First-principles data

According to DFT (r2SCAN), double perovskite Ba₂YOsO₆ has a shortest Os–O bond length of 1.97 Å, a shortest Y–O bond length of 2.22 Å and a shortest Ba–O bond length of 2.96 Å.